DFT results

Calculations on conduction electrons in monoclinic SnAg3P7 (space group No. 11) with HSE06 with spin–orbit coupling yield a Seebeck coefficient at 300 K (doping 1e+18 per cm³) of -463 μV/K, a Seebeck coefficient at 300 K (doping 1e+19 per cm³) of -271 μV/K, a Seebeck coefficient at 300 K (doping 1e+20 per cm³) of -118 μV/K and a Seebeck coefficient at 300 K (doping 1e+21 per cm³) of -31 μV/K.
Calculations on conduction electrons in rhombohedral ThNF (space group No. 166) with r²SCAN with spin–orbit coupling yield a Seebeck coefficient at 300 K (doping 1e+18 per cm³) of -649 μV/K, a Seebeck coefficient at 300 K (doping 1e+19 per cm³) of -450 μV/K, a Seebeck coefficient at 300 K (doping 1e+20 per cm³) of -252 μV/K and a Seebeck coefficient at 300 K (doping 1e+21 per cm³) of -71 μV/K.